First-principles data

Formula  Symmetry  Method  Remark  ΔE_f [eV/atom]
Pt2AgCu5  Cmmm  revTPSS  doubtful: it includes the strain energy of another functional's geometry  -0.07
GeGa2Se2Te2  I-4m2  PET-OMat-S (machine-learned potential)  -  -0.15
GeSiO4  Cmmm  GGA-PBE  doubtful: it includes the strain energy of another functional's geometry  -2.06
TiSnS3Se  P3m1  DFT-LDA  doubtful: it includes the strain energy of another functional's geometry  -0.88
V5NbC3N3  P3m1  r2SCAN meta-GGA  doubtful: it includes the strain energy of another functional's geometry  -0.89
InGaAlSb3  P63mc  r2SCAN meta-GGA  -  -0.21
1T-SnSSe  -  PBE+D3(BJ)  -  -0.44
ordered In0.4Ga0.6As  R3m  AM05  -  -0.25